First-principles data

## Sc2In3Al (Cmmm)
r²SCAN results
absorption cross section per unit volume of a small sphere in water from 400 to 700 nm: 14 μm²/μm³
absorption cross section per unit volume of a small sphere in water from 700 to 1350 nm: 4.9 μm²/μm³

## BaIr₂ (P6/mmm)
r²SCAN results
absorption cross section per unit volume of a small sphere in water from 400 to 700 nm: 11 μm²/μm³
absorption cross section per unit volume of a small sphere in water from 700 to 1350 nm: 5.9 μm²/μm³

## rock salt lutetium monotelluride
r²SCAN+rVV10 results
absorption cross section per unit volume of a small sphere in water from 400 to 700 nm: 35 μm²/μm³
absorption cross section per unit volume of a small sphere in water from 700 to 1350 nm: 11 μm²/μm³

## Y8Pt3AsTe4 (R-3m)
r²SCAN+rVV10 results
absorption cross section per unit volume of a small sphere in water from 400 to 700 nm: 9.1 μm²/μm³
absorption cross section per unit volume of a small sphere in water from 700 to 1350 nm: 15 μm²/μm³

## TiTaNiAu (P4mm)
r²SCAN results
absorption cross section per unit volume of a small sphere in water from 400 to 700 nm: 9.9 μm²/μm³
absorption cross section per unit volume of a small sphere in water from 700 to 1350 nm: 4.0 μm²/μm³

## TiVGa2 (P4/mmm)
r²SCAN results
absorption cross section per unit volume of a small sphere in water from 400 to 700 nm: 14 μm²/μm³
absorption cross section per unit volume of a small sphere in water from 700 to 1350 nm: 5.6 μm²/μm³

## Y₂MgZrN (P4/mmm)
r²SCAN results
absorption cross section per unit volume of a small sphere in water from 400 to 700 nm: 17 μm²/μm³
absorption cross section per unit volume of a small sphere in water from 700 to 1350 nm: 7.3 μm²/μm³

## TaCoAl₅ (P4/mmm)
r²SCAN results
absorption cross section per unit volume of a small sphere in water from 400 to 700 nm: 16 μm²/μm³
absorption cross section per unit volume of a small sphere in water from 700 to 1350 nm: 6.9 μm²/μm³

## ordered Ta₀.₈₁₂₅Nb₀.₁₈₇₅ (Amm2)
r²SCAN results
absorption cross section per unit volume of a small sphere in water from 400 to 700 nm: 18 μm²/μm³
absorption cross section per unit volume of a small sphere in water from 700 to 1350 nm: 3.7 μm²/μm³

## RhPt₂Zn (Cmmm)
r²SCAN results
absorption cross section per unit volume of a small sphere in water from 400 to 700 nm: 15 μm²/μm³
absorption cross section per unit volume of a small sphere in water from 700 to 1350 nm: 2.7 μm²/μm³

## LaNiRh₂B (P4/mmm)
r²SCAN results
absorption cross section per unit volume of a small sphere in water from 400 to 700 nm: 12 μm²/μm³
absorption cross section per unit volume of a small sphere in water from 700 to 1350 nm: 2.8 μm²/μm³

## Ta₂Nb₃Mo (Cmmm)
r²SCAN results
absorption cross section per unit volume of a small sphere in water from 400 to 700 nm: 12 μm²/μm³
absorption cross section per unit volume of a small sphere in water from 700 to 1350 nm: 4.9 μm²/μm³

## SrPd₂Al₉ (P6/mmm)
r²SCAN results
absorption cross section per unit volume of a small sphere in water from 400 to 700 nm: 9.3 μm²/μm³
absorption cross section per unit volume of a small sphere in water from 700 to 1350 nm: 4.0 μm²/μm³

## HfZr2Rh2CuAl3 (Amm2)
r²SCAN results
absorption cross section per unit volume of a small sphere in water from 400 to 700 nm: 13 μm²/μm³
absorption cross section per unit volume of a small sphere in water from 700 to 1350 nm: 3.5 μm²/μm³

## K₃Tl₂O₄ (C2/c)
r²SCAN results
absorption cross section per unit volume of a small sphere in water from 400 to 700 nm: 6.0 μm²/μm³
absorption cross section per unit volume of a small sphere in water from 700 to 1350 nm: 7.2 μm²/μm³

## Hf₂ZrCo (P4/mmm)
r²SCAN results
absorption cross section per unit volume of a small sphere in water from 400 to 700 nm: 14 μm²/μm³
absorption cross section per unit volume of a small sphere in water from 700 to 1350 nm: 5.0 μm²/μm³